Simulation summary

N12 gives Cd2Hg4Zn6Te9Se3 in Fmm2 (remark: doubtful: it includes the strain energy of another functional's geometry) a formation energy from the elements of -0.33 eV per atom. r²SCAN predicts that substitutional tungsten on the copper site (W_{Cu}) in GeCu2O4 in Fddd (1 out of 8) (remark: doubtful: the moment doesn't fit the electron count, so bands are partly filled on this k-mesh) has a calculated energy gap between occupied and unoccupied states of 0.000 eV. CHGNet 0.3.0 (machine-learned potential) gives Al5B20C2N23 in P1 (long dopant–dopant distance) a pairwise interaction energy ΔE_int (positive = repulsive) of -0.146 eV. HSE gives substitutional gold on the cadmium site (Au_{Cd}) in Na2CdGe2S6 in Cc (1 out of 4) a calculated maximum gap around the Fermi energy of 1.915 eV, a calculated energy gap between occupied and unoccupied states of 0.996 eV, a net μ_spin per cell of 1 μB and a maximum local spin moment of 0.293 μB. HSE predicts that substitutional antimony on the phosphorus site (Sb_{P}) (site 2 of 2) in CaP2N4 in Cc (1 out of 8) has a calculated maximum gap around the Fermi energy of 3.748 eV and a calculated energy gap between occupied and unoccupied states of 3.748 eV. mTASK gives UCuBi2(100) surface in P4/nmm (6.8 Å thick film) (remark: not the ground state) a magnetization M of 0.71 μ_B/atom. HSE predicts that substitutional cesium on the barium site (Cs_{Ba}) (9-fold site) in Ba3MnSb2O6 in P-3 (1 out of 9) has a net μ_spin per cell of 14.71 μB and a maximum local spin moment of 4.384 μB. rev-vdW-DF2 gives CuAl2AsSe2(100) surface in I-4m2 (9.9 Å thick film) (remark: doubtful: it includes the strain energy of another functional's geometry) a surface energy of 0.72 J m-2. r²SCAN gives Hf5SnSb2(101) surface in I4/mcm (10.0 Å thick film) a nearest-neighbor distance averaged over all atoms of 2.886 Å, a slab thickness d between the centres of the outermost atoms of 8.431 Å and a smallest interatomic separation of 2.857 Å. HSEsol gives a (100) thin film of BaPt2Zn4 (ca. 8 Å thick, in the ordered crystal's own setting) a calculated band-gap energy of 0.00 eV. HSE gives Li substituting for Zn (4-fold site) in Ba2MgZn3Si4 in P-4m2 (1 in 12) a substitution energy of 0.31 eV. HSE predicts that Y4AuAl3 in P4/mmm (remark: doubtful: it includes the strain energy of another functional's geometry) has a formation energy from the elements of -0.58 eV per atom. HSE gives BeMg2Te2Se in Cm a calculated band-gap energy of 2.47 eV. SevenNet-l3i5+D3(BJ) (machine-learned potential) predicts that K2NiCl5 in I4mm has a formation energy from the elements of -1.27 eV per atom. MACE-MPA-0 (machine-learned potential) gives Y2GeCl2 in P-3m1 (remark: doubtful: it includes the strain energy of another functional's geometry) a formation energy from the elements of -1.74 eV per atom. HSE gives neutral antisite scandium on the magnesium sublattice (Sc_{Mg}) in MgSc2Al9 in P4/mmm (vs. pure elements, 48 atoms/cell) (remark: doubtful: it includes the strain energy of another functional's geometry) a ΔEf of -2.12 eV.